Within DFT-LDA, HfSe2 (Fm-3m) (remark: doubtful) is found to have a DOS near EF (about ±0.2 eV) of 0.301 states/eV per atom and a mean Fermi speed of 5.731 10⁵ m/s.

TiMoN (I-4m2) was studied in DFT-LDA, where its DOS near EF (about ±0.2 eV) equals 0.527 states/eV per atom.

PtSi (Pmmn) (lattice fixed to that of NiSi) was studied in r²SCAN, where its DOS near EF (about ±0.2 eV) equals 0.080 states/eV per atom, its Hill-averaged shear modulus GH equals 160.3 GPa, its VRH-averaged elastic modulus E equals 440.6 GPa, its ν (Hill average) equals 0.375, its longitudinal wave speed cL in a polycrystal equals 6.990 km s⁻¹ and its speed of sound (shear waves, polycrystal) equals 3.130 km s⁻¹.

Ni2InSn (P4mm) (under an applied pressure of 4 GPa) was studied in GGA-PBE, where its DOS near EF (about ±0.2 eV) equals 0.380 states/eV per atom and its mean Fermi speed equals 6.023 10⁵ m/s.